DFT results

| compound | space group | theory | remark | result |
|---|---|---|---|---|
| Mg2ZnO3 | #71 | r²SCAN | - | E_f -2.52 eV atom⁻¹ |
| Pm-3m YbHg(100) on I41/a SrMoO4(001) | - | r2SCAN+rVV10 with HSE06 band edges | this method failed a lab check: a barrier's change between two metals on one substrate | n-type Schottky barrier height 0.425 eV; p-type Schottky barrier height 4.76 eV |
| C2/m Ni3Sn4(001) on F-43m SiC(100) | - | r2SCAN+rVV10 | - | minimum distance across the interface d_min 1.82 Å |
| Li2MgGa | #216 | r²SCAN | - | cell volume per atom 17.1 A^3/atom |
| Fm-3m Ag(111) on R-3 CaMgC2O6(21-34) | - | r2SCAN+rVV10 | - | minimum distance across the interface d_min 2.44 Å; interface dipole potential 0.531 eV |
| P6_3/mmc copper(II) sulfide (0001) on top of Fm-3m tantalum nitride (100), fit 2 | - | r2SCAN+rVV10 | - | minimum distance across the interface d_min 2.10 Å |
| tantalum/zinc sulfide (001) interface | - | r²SCAN | - | interfacial energy γ 0.124 J/m2 |
| HfTaN3 | #62 | r²SCAN | - | compression modulus 277 GPa |